Within transition-state theory on r²SCAN+rVV10 (no better than guessing on published processes), the initial uptake of MoCl5 after the inhibitor bis(dimethylamino)dimethylsilane (100 Pa; a layer with a one-molecule gap in each cell wherever it stays) on bare Cu(111) versus amorphous SiO2 with 4.1 OH per nm² (precursor at 10 Pa) (remark: this method missed its lab check on sticking probabilities; first steps on ideal surfaces, not a film's selectivity; one patch of a glass that a learned potential made; the slab has a lower form; this approach missed its lab check on selectivity) is found to have a log10 of the uptake rate on Cu(111) over that on SiO2 (250 °C) of 4.9.